Calculated properties

Within DFT (PBEsol), SrNi3Ge2 (P63/mmc) (remark: not checked against measurements) is found to have an EPC constant λ of 0.282, an electron–phonon transport coupling parameter λ_tr for current along a of 0.291, a transport electron-phonon coupling strength λ_tr for current along c of 0.304 and an Allen-Dynes logarithmic average phonon frequency of 12.2 meV.
Within DFT (PBEsol), tetragonal Mo5Si3 (I4/mcm) (remark: not checked against measurements) is found to have an EPC constant λ of 0.492, an electron–phonon transport coupling parameter λ_tr for current along a of 0.466, a transport electron-phonon coupling strength λ_tr for current along c of 0.490 and an Allen-Dynes logarithmic average phonon frequency of 22.3 meV.
Within r2SCAN + SOC, NiAs-type NiBi (P63/mmc) (remark: not checked against measurements) is found to have an EPC constant λ of 0.384, an electron–phonon transport coupling parameter λ_tr for current along a of 0.380, a transport electron-phonon coupling strength λ_tr for current along c of 0.411 and an Allen-Dynes logarithmic average phonon frequency of 11.5 meV.
Within r2SCAN meta-GGA, Ag2ScAl (Fm-3m) (remark: not checked against measurements) is found to have an EPC constant λ of 0.331, a transport e-ph coupling strength λ_tr of 0.359 and an Allen-Dynes logarithmic average phonon frequency of 11.6 meV.
D022-TiGa3 was studied in RPBE (remark: not checked against measurements), where its EPC constant λ equals 0.231, its electron–phonon transport coupling parameter λ_tr for current along a equals 0.257, its transport electron-phonon coupling strength λ_tr for current along c equals 0.228 and its Allen-Dynes logarithmic average phonon frequency equals 17.4 meV.
PdBi (P63/mmc) was studied in RPBE (remark: not checked against measurements), where its EPC constant λ equals 0.505, its electron–phonon transport coupling parameter λ_tr for current along a equals 0.502, its transport electron-phonon coupling strength λ_tr for current along c equals 0.537 and its Allen-Dynes logarithmic average phonon frequency equals 7.19 meV.
D022 TaNi3 (I4/mmm) was studied in r2SCAN meta-GGA (remark: not checked against measurements), where its EPC constant λ equals 0.159, its electron–phonon transport coupling parameter λ_tr for current along a equals 0.165, its transport electron-phonon coupling strength λ_tr for current along c equals 0.173 and its Allen-Dynes logarithmic average phonon frequency equals 19.7 meV.
Heusler ScNi2Ga was studied in r2SCAN meta-GGA (remark: not checked against measurements; the phonons aren't converged), where its EPC constant λ equals 0.496, its transport e-ph coupling strength λ_tr equals 0.588 and its Allen-Dynes logarithmic average phonon frequency equals 11.0 meV.
Within DFT (PBEsol), B33 ZrAl (remark: not checked against measurements) is found to have an EPC constant λ of 0.496, an electron–phonon transport coupling parameter λ_tr for current along a of 0.674, a transport electron-phonon coupling constant λ_tr along b of 0.517, a transport electron-phonon coupling strength λ_tr for current along c of 0.498 and an Allen-Dynes logarithmic average phonon frequency of 15.2 meV.
ScCu2 (I4/mmm) was studied in r2SCAN meta-GGA (remark: not checked against measurements), where its EPC constant λ equals 0.229, its electron–phonon transport coupling parameter λ_tr for current along a equals 0.269, its transport electron-phonon coupling strength λ_tr for current along c equals 0.228 and its Allen-Dynes logarithmic average phonon frequency equals 14.8 meV.
Within r2SCAN meta-GGA, L21 Ru2NbAl (remark: not checked against measurements; it has a gap in HSE06, so may be no metal) is found to have an EPC constant λ of 0.0400, a transport e-ph coupling strength λ_tr of 0.0387 and an Allen-Dynes logarithmic average phonon frequency of 22.1 meV.
In experiments on Os (P63/mmc), the electron–phonon coupling constant is 0.39 (by McMillan's formula). Os (P63/mmc) was studied in RPBE (remark: not checked against measurements), where its EPC constant λ equals 0.433, its electron–phonon transport coupling parameter λ_tr for current along a equals 0.503, its transport electron-phonon coupling strength λ_tr for current along c equals 0.466 and its Allen-Dynes logarithmic average phonon frequency equals 18.9 meV.